Q: What does r2SCAN+rVV10 give for the reaction Si-O + H2O → Si-OH + H-O of one molecule with one Si-O bond in amorphous SiOC (9 at.% C, no H, modeled as Si42C10O64) (at one 1.63 Å bond picked as typical, with the attacked Si bonded to 3 O and 1 C, and the leaving O to 2 Si at an angle of 139° to the bond, with the molecule beside it, before it reacts) (remark: the glass is a bond-switching model; other bonds change too)?
A: The q_Bader(attacked Si) is 3.06 e, the Bader effective charge of the departing O atom is -1.63 e, the q_Bader(O of the molecule) is -1.37 e and the Bader charge q(H) of the transferred atom is 0.66 e.

Q: What does LAK ΔSCF on r2SCAN geometries give for a Ga atom (neighbours O at 1.83, 1.83, 1.90 and 1.93 Å; nearest metal Ga at 2.82 Å; 3.17 Å from the defect) at interstitial H (charge +1; as a hydroxyl; nearest metals Ga at 2.5 Å, Ga at 2.5 Å, Ga at 2.7 Å, Ga at 2.8 Å and Ga at 3.1 Å) in non-crystalline In-Ga oxide of metal composition In:Ga = 1:5 (remark: not checked against measurements; a learned potential made the glass; without the cell's charged background, about 0.2 eV higher per unit of positive charge)?
A: The Ga 2p core-level binding energy shift relative to the Ga average in the defect-free film is 0.48 eV.

Q: What does harmonic transition-state theory on RPBE//rev-vdW-DF2 give for the carbon-depositing step CNH2* → NH2* + C* on mixed cobalt/silicon-terminated CoSi(100)?
A: The decadic logarithm of the forward rate coefficient in s⁻¹ at 200 °C is -3.8, the decadic logarithm of the forward rate coefficient in s⁻¹ at 300 °C is -0.9 and the decadic logarithm of the forward rate coefficient in s⁻¹ at 400 °C is 1.1.

Task: estimate the ωB97M-V//ωB97X-D3(BJ) result for the gas-phase unimolecular decomposition of the WF5Cl cation to WF5 + Cl⁺ (remark: not checked against measurements).
Answer: ΔE_diss(0 K) 4.49 eV

Q: What does transition-state theory on r2SCAN+rVV10 give for the reaction Mo(PhEt)2 → C16H19Mo* + H* (by C-H scission; Mo(PhEt)2 = bis(ethylbenzene)molybdenum) at a full inhibitor layer of bis(dimethylamino)dimethylsilane (bound by SiMe2(NMe2)2 → SiC6H17N2* + ½ H2; 2.0 per nm²), less one molecule per cell, on clean Mo(110) surface (1.54 nm² cell, gas at 10 Pa) (remark: not checked against measurements; a spectator ligand has slipped on or left its metal; with estimated vibrations)?
A: The Arrhenius activation energy of the reaction from the adsorbed state at 250 °C is 0.07 eV, the log10 A (s⁻¹), reaction from the adsorbed state, 250 °C is 13.1, the log10(k/s⁻¹) from the adsorbed state at 250 °C is 12.4 and the log k_b (base 10, backward reaction, s⁻¹) at 250 °C is 8.9.

Task: estimate the rev-vdW-DF2//r2SCAN+rVV10 result for the reaction MoCl5 → MoCl4* + Cl* at a full inhibitor layer of acetic acid (bound by AcOH → C2H3O2* + ½ H2; 7.6 per nm²) on bare Ru(0001) (1.57 nm² cell) (remark: not checked against measurements; the inhibitors move aside, over an unknown barrier).
Answer: E_TS − E(separated reactants) 1.00 eV and inhibitor-induced shift in transition-state energy (inhibited minus uninhibited surface, each at its best site) 6.08 eV

Task: estimate the PBEsol on r2SCAN geometries result for Ru impurity in zirconium carbide (ZrC) in No. 225 (rich limits set by the pure elements or spontaneous vacancies, ignoring other compounds) (remark: not checked against measurements).
Answer: equilibrium activation energy for diffusion by the interstitial mechanism, relative to its most stable site (Zr-rich limit) 5.11 eV and equilibrium activation energy for diffusion by the interstitial mechanism, relative to its most stable site (C-rich limit) 6.08 eV

Task: estimate the r2SCAN on r2SCAN+rVV10 geometries result for a surface Al atom (bonded to 5 O, and to O of the adsorbate; 1.8 Å below the adsorbate-free surface's top heavy atom) beside intact adsorbed Ti(OMe)4 on amorphous Al2O3 with 7.2 OH groups/nm² (coverage 0.90 per nm²) (remark: one small patch, and a learned potential made the glass; the surface is metastable, as it has a lower form).
Answer: atoms-in-molecules (AIM) charge on Al in the ground state 2.52 e and Bader charge of Al with the core hole (hole charge included) 2.96 e

Task: estimate the r2SCAN with semicore states result for an O atom (bonded to 1 In and 2 Ga at 1.87 to 2.24 Å) in amorphous In-Ga oxide (In:Ga = 1:1) (defect-free, quenched sample 3) (remark: such values missed their lab check; a learned potential made the glass).
Answer: C_Q(¹⁷O) 5.58 MHz

Q: What does HSE06 give for a substitutional Ge impurity neighboring interstitial C in silicon (Si) (charge -1, spin 1/2, about Cs symmetry, nucleus: Si with 4 Si at 2.32 to 2.36 Å, 3.69 Å from the atom with the most spin, mean of 2 alike) (remark: the isotropic part lacks core polarization)?
A: The ²⁹Si A-tensor principal component of least magnitude is -19.2 MHz, the ²⁹Si hyperfine parameter A_2 (principal values ordered by magnitude) is -20.2 MHz and the largest-magnitude principal value of the ²⁹Si hyperfine tensor is -27.5 MHz.

Q: What does ωB97M-V/SMD//B3LYP-D4 give for the aqueous cleavage of the Ge-F bond of [GeF5-F]²⁻ by OH⁻ (3 further explicit waters, etchant at 1 mol/L, dissociative path) (remark: this method missed its lab check; continuum solvation is poor at so high a charge; rough, as its top isn't a saddle)?
A: The Gibbs energy of activation at 25 °C taken as the largest increase from the reactants or any preceding minimum is 142.7 kJ mol⁻¹, the log10 of the reaction rate per bond in 1/s from the Eyring equation at 25 °C with 1 M etchant is -12.2 and the log_10 of the per-bond second-order Eyring rate constant (M⁻¹ s⁻¹) at 25 °C in the dilute limit is -12.2.

Task: estimate the B3LYP-D4/C-PCM with no outer waters result for the aqueous [Al(C2H3O3)(H2O)4]²⁺ ion (octahedral, singlet, ligand bound by 1 alcohol OH and 1 carboxyl O, protonated at coordinated alcohol O; ligand, in any protonation state: glycolate).
Answer: r(Al–O_carboxyl) 1.843 angstrom, bond length from Al to the ligand's alcohol OH 1.911 Å, shortest bond distance between aluminum and an aqua ligand 1.892 angstrom and maximum Al–O(water) bond length 1.935 angstrom

Task: estimate the r2SCAN result for a vacancy of Ga in CuAu-I ordered InGaAs2 in P-4m2 (In and Ga in alternate (001) planes (the real alloy is mostly random), charge -3).
Answer: mean Bader charge per atom for 4 As atoms lying 2.2 Å from the defect center -0.54 e, mean Bader charge per atom for 4 In atoms lying 4.0 Å from the defect center 0.67 e, mean Bader charge per atom for 4 In atoms lying 4.1 Å from the defect center 0.67 e and mean Bader charge per atom for 4 Ga atoms lying 4.1 Å from the defect center 0.63 e

Task: estimate the binary-encounter-Bethe (BEB) theory on Hartree-Fock orbitals with an ωB97M-V threshold result for gaseous IrI(CO)2 (name: dicarbonyliodoiridium) (remark: not checked against measurements; Hartree-Fock's electronic state may differ from DFT's).
Answer: Maxwellian electron-impact ionization rate coefficient at T_e = 2 eV 5.4e-16 m³/s, Maxwellian electron-impact ionization rate coefficient at T_e = 3 eV 3.9e-15 m³/s, Maxwellian electron-impact ionization rate coefficient at T_e = 5 eV 2.3e-14 m³/s and Maxwellian electron-impact ionization rate coefficient at T_e = 10 eV 1.1e-13 m³/s

Task: estimate the HSE06 on r2SCAN geometries result for an In atom (bonded to 5 O; 3.22 Å from the defect) at an O vacancy holding one H (charge +1; as H on metal; the missing O was bonded to 3 In and 1 Zn; nearest metals Zn at 1.8 Å, In at 2.2 Å, In at 2.4 Å, In at 2.6 Å and In at 3.2 Å) in amorphous In-Ga-Zn oxide (In:Ga:Zn = 2:1:2) (remark: such values missed their lab check, which had only other elements; a learned potential made the glass; the sign means little, as η is near 1).
Answer: C_Q(¹¹⁵In) -198 MHz

Q: What does HSE06 on r2SCAN geometries give for an O atom (bonded to 2 In and 1 Ga at 1.86 to 2.10 Å) in amorphous In-Ga-Zn oxide (In:Ga:Zn = 4:1:1) (defect-free, quenched sample 3) (remark: such values missed their lab check; a learned potential made the glass)?
A: The C_Q(¹⁷O) is 4.80 MHz.

Q: What does r2SCAN+rVV10//rev-vdW-DF2 give for the reaction CH3C(CH2)NCCH2* → CH3C(CH)NCCH2* + H* on Si-terminated CoSi2(111) (remark: the same calculation in rev-vdW-DF2 missed its lab check)?
A: The reaction barrier measured from the adsorbed reactant is 0.33 eV and the TS energy vs. gas-phase reactant is -2.41 eV.

Task: estimate the LAK on r2SCAN geometries result for an O atom (bonded to 1 In and 3 Zn at 1.97 to 2.10 Å) in In-Ga-Zn oxide (amorphous, 1:3:6 metal atomic ratio) (defect-free, quenched sample 1) (remark: such values missed their lab check; a learned potential made the glass; the sign means little, as η is near 1).
Answer: C_Q(¹⁷O) -2.09 MHz

Task: estimate the r2SCAN+rVV10 result for the reaction Mo(PhEt)2 → C16H19Mo* + H* (by C-H scission; Mo(PhEt)2 = bis(ethylbenzene)molybdenum) at a full inhibitor layer of bis(dimethylamino)dimethylsilane (bound by SiMe2(NMe2)2 → SiC4H12N* + C2H6N*; 1.3 per nm²) on clean W(110) surface (1.48 nm² cell) (remark: not checked against measurements; the inhibitors move aside, over an unknown barrier).
Answer: E_TS − E_IS, with the adsorbed state as initial state (IS) 1.37 eV

Task: estimate the ωB97X-D3(BJ) result for gaseous Ta(NEt)Cl3⁻ (doublet, anion of: trichloro(ethylimido)tantalum).
Answer: Hirshfeld charge on Ta 0.40 e, Hirshfeld charge on the ethylimido ligand -0.40 e, lowest Cl Hirshfeld atomic charge -0.35 e, most positive stockholder (Hirshfeld) charge of any Cl atom -0.29 e, Hirshfeld atomic spin population of tantalum 0.82 and Hirshfeld spin population on the ethylimido ligand -0.01

Q: What does LDA give for monoclinic (P21/c) Hf0.5Zr0.5O2 with Co on 6.25% of the cation sites and compensating vacancies on 3.12% of the O sites (stress-free, one quasi-random Hf15Zr15Co2O62 cell) (remark: not checked against measurements)?
A: The ΔE relative to the polar Pca2_1 phase is -47.2 meV per formula unit.

Q: What does ωB97X-D3(BJ) give for an intermediate in the gas-phase ligand-exchange reaction Al(CH3)3 + AlH3 → AlH(CH3)2 + AlH2(CH3) (singlet, with both the old and the new bonds)?
A: The S_rel (298 K, 1 bar, separated reactants as zero) is -151.8 J/(mol K), the additional inter-reactant Al–Al bond distance is 2.57 angstrom, the MBO(Al–Al) for the extra bond between the two reactants is 0.28 and the net Hirshfeld charge on the first reactant moiety is 0.07 e.

Q: What does r2SCAN+rVV10 give for wurtzite GaN alloyed with Lu at 8.33% of the cation sites ((0001) film at -2% biaxial strain, one quasi-random Ga44Lu4N48 cell) (remark: not checked against measurements)?
A: The low-frequency dielectric constant for E ⊥ c, clamped cell is 9.38 and the static dielectric constant along c at fixed strain is 10.70.

Q: What does LAK on r2SCAN geometries give for an O atom (bonded to 2 Ga and 1 Zn; 3.29 Å from the defect) at an O vacancy (charge 0; the missing O was bonded to 1 In and 3 Zn; nearest metals In at 1.4 Å, Zn at 1.7 Å, Zn at 2.1 Å, Zn at 2.4 Å and Ga at 3.7 Å) in amorphous InGaZnO4 cooled from the melt at 270 K/ps (remark: such values missed their lab check; a learned potential made the glass)?
A: The C_Q(¹⁷O) is 4.83 MHz.